Computed values

transition-state theory on HSE06-D3(BJ)//r²SCAN+rVV10 gives pentakis(dimethylamido)tantalum adsorbed on a full inhibitor layer of acetic acid (bound by AcOH + OH* → C2H3O2* + H2O; 3.4 per nm²), less one molecule per cell, on a-SiO2 with a surface OH coverage of 4.1 per nm² (cell footprint 1.45 nm²) (remark: not checked against measurements; one patch of a glass that a learned potential made; the slab has a lower form; with estimated vibrations) an activation energy of non-dissociative desorption at 250 °C (Arrhenius) of 0.78 eV, a log10 of the rate constant for non-dissociative desorption in s⁻¹ at 150 °C of 10.4 and a log10 of the rate constant for non-dissociative desorption in s⁻¹ at 250 °C of 12.2.

transition-state theory on rev-vdW-DF2//r²SCAN+rVV10 gives bis(acetylacetonato)dioxomolybdenum adsorbed on a full inhibitor layer of acetylacetone (enol) (bound by Hacac + NH2* → C5H7O2* + NH3; 3.4 per nm²), less one molecule per cell, on amorphous Si3N4 with 4.3 NH2 and 4.3 NH per 100 Å² of surface (cell footprint 1.16 nm²) (remark: not checked against measurements; crowded by its periodic images; one patch of a glass that a learned potential made; the slab has a lower form; with estimated vibrations) an activation energy of non-dissociative desorption at 250 °C (Arrhenius) of 0.85 eV, a log10 of the rate constant for non-dissociative desorption in s⁻¹ at 150 °C of 8.4, a log10 of the rate constant for non-dissociative desorption in s⁻¹ at 250 °C of 10.4 and a log10 of the rate constant for non-dissociative desorption in s⁻¹ at 350 °C of 11.7.